Computed values

According to LDA, a neutral Pt-on-Se antisite (site 3 of 5) in a sheet of Pt3SSe5 (27-atom cell) has a z_max − z_min of the atomic positions of 2.727 Å, a mean radial shift ⟨Δr⟩ of the defect's first neighbours (negative if inward) of 0.003 Å and a maximum host-atom displacement of 0.033 Å.
At the PBEsol level, LiSc (space group C2/m, No. 12) shows a mean Sc–neighbor distance (12 nearest neighbors) of 3.148 Å and a mean Li–neighbor distance (12 nearest neighbors) of 3.091 Å.
At the PBE level, a (11-20) slab of CdAl2HfO6 (space group P-3m1, No. 164) (thickness t = 6.8 Å) shows a CBM depth below vacuum of 3.30 eV.
At the HSE06@PBE level, the neutral V_O defect (site 1 of 6) in ordered Hf0.75Zr0.25O2 (space group Amm2, No. 38) (supercell of 24 atoms) shows a computed largest eigenvalue gap in the neighborhood of the Fermi level of 3.584 eV and a computed ε(lowest unoccupied) − ε(highest occupied) of 2.249 eV.
According to PBEsol, cesium peroxide (space group Immm, No. 71) has a static dielectric constant κ of 7.6.
According to PBE+D3, a sheet of CuTe2Br has an ionization potential (IP) of 5.09 eV.
At the PBE+D3(BJ) level, the Mo_W defect (site 2 of 4) in ordered WS1.25Se0.75 (space group P3m1, No. 156) (substitution level 1/12) shows a unit cell dimension a of 3.198 Å, a lattice parameter c of 24.73 Å, a mean distance between the dopant and its 6 nearest neighbours of 2.465 Å and a volume change per atom of -0.054 %.
At the PBEsol level, a (010) slab of InAlGa2P4 (space group Cm, No. 8) (thickness t = 7.9 Å) (remark: doubtful: it includes the strain energy of another functional's geometry) shows an E_surf of 0.72 J/m^2.
At the PBE+D3(BJ) level, a sheet of CuSnO2 (space group P4mm) (1 layer) shows a work function of 5.09 eV.
According to PBE, a (100) slab of TiGeSb (space group P4/nmm, No. 129) (thickness t = 9.2 Å) (remark: doubtful: it includes the strain energy of another functional's geometry) has an E_surf of 1.21 J/m^2.
At the SCAN level, calcium carbide (space group I4/mmm, No. 139) shows a computed Eg of 1.67 eV.
At the PBE level, a (10-10) film of Al (about 7 Å thick, with Ni for the outermost Al) (remark: doubtful) shows an average DOS within approximately ±0.2 eV of the Fermi level of 0.383 states/eV per atom.
According to PBE, the (010) surface of NaCuO2 (space group C2/m) (5.5 Å film) has an E_surf of 2.11 J/m^2.
According to r2SCAN, a 2D form of ZrSnTe4 has a work function of 5.33 eV.
At the r2SCAN level, the (010) surface of HfZr2N3 (space group Pmmn) (6.9 Å film) (remark: doubtful: it includes the strain energy of another functional's geometry) shows an E_surf of 1.59 J/m^2.
At the PBEsol level, the neutral V_O defect in spinel magnesium cobaltite (28-atom supercell, elemental reference states) (remark: doubtful: it includes the strain energy of another functional's geometry) shows a defect formation enthalpy ΔHf of 3.77 eV.
At the SevenNet-l3i5+D3(BJ) (machine-learned potential) level, ordered Ga0.2Al0.8P (space group I-4, No. 82) shows a formation energy from the elements of -0.56 eV per atom.
At the RPBE level, the Bi_Sn defect (next to 2 C and 2 Ge) in SnSi2CGe2 (space group P1, No. 1) (substitution level 1/6) (remark: doubtful: it includes the strain energy of another functional's geometry) shows an energy of substitution of -0.02 eV.
According to revTPSS, a neutral P interstitial in GaAlPAs (space group R3m) (28-atom cell) has a total spin moment per cell of 0.994 μB and a largest local magnetic moment (spin contribution) of 0.185 μB.
According to r²SCAN+rVV10, the Sn_In defect in delafossite copper indium oxide (space group R-3m, No. 166) (substitution level 1/7) has a computed largest eigenvalue gap in the neighborhood of the Fermi level of 0.425 eV and a computed ε(lowest unoccupied) − ε(highest occupied) of 0.000 eV.
At the PBE level, a (001) slab of CuAl5 (space group P2/m, No. 10) (thickness t = 20.0 Å) (remark: doubtful: it includes the strain energy of another functional's geometry) shows an E_surf of 0.76 J/m^2.
According to revPBE, the (010) surface of HfTiO4 (space group P21212) (10.2 Å film) has an ionization potential (IP) of 6.46 eV.
At the HSE06@PBE level, a (100) slab of SnSi2 (space group I-4m2, No. 119) (4.1 Å film with H-terminated surfaces) shows a CBM depth below vacuum of 3.18 eV.
According to LDA+SOC, Al4TeSSe2 (space group P3m1, No. 156) has a computed Eg of 0.17 eV.
At the PBEsol level, KAlTe2 (space group I4/mcm, No. 140) (-2% biaxial strain in the (001) plane) shows a unit cell dimension a of 8.335 Å and a lattice parameter c of 6.928 Å.
At the PBE level, VMo3Co4Si4 (space group P-43m, No. 215) shows a volumetric mass density of 6.797 g cm⁻³, a mean nearest-neighbour (NN) spacing of 2.385 Å, a unit cell dimension a of 5.516 Å, a mean V–neighbor distance (4 nearest neighbors) of 2.380 Å and a mean Mo–neighbor distance (4 nearest neighbors) of 2.391 Å.
At the PBEsol level, TiSiN2O (space group Cc, No. 9) (remark: doubtful) shows a me* of 3.80 m0.
At the PBEsol level, a (111) slab of Cu3Au-type MnZn3 (thickness t = 8.8 Å) (remark: not the ground state) shows a magnetic moment of 0.87 Bohr magnetons per atom.
According to r²SCAN0, the neutral V_Te defect (site 2 of 3) in Mo4S4SeTe3 (space group P3m1, No. 156) (supercell of 36 atoms) has a computed largest eigenvalue gap in the neighborhood of the Fermi level of 1.079 eV and a computed ε(lowest unoccupied) − ε(highest occupied) of 1.079 eV.
At the PBEsol level, Sn2CGe (space group Pmn2_1, No. 31) shows an average DOS within approximately ±0.4 eV of the Fermi level of 0.099 states/eV per atom.
According to vdW-DF-cx, cobalt monohydride (space group Fm-3m, No. 225) has a magnetic moment of 0.55 Bohr magnetons per atom.
At the WC level, NiPdMn2 (space group I4/mmm, No. 139) (remark: not the ground state) shows an average DOS within approximately ±0.4 eV of the Fermi level of 0.580 states/eV per atom, a spin polarization near the Fermi level of -29.25 % and a largest local magnetic moment (spin contribution) of 3.641 μB.